| Formula | Symmetry | Theory | Result | experimental value |
|---|---|---|---|---|
| LuAlO3 | P63cm | DFT (r2SCAN) | mass density 7.43 g/cm^3; ΔE vs. competing phases 62 meV/atom; cohesive energy per atom 6.84 eV per atom | LuAlO3 (perovskite, Pnma): density = 8.34 g/cm³ (single crystal) |
| Mg24Ni7VO32 | No. 221 | r²SCAN+U | magnetization M 0.08 μB per atom | - |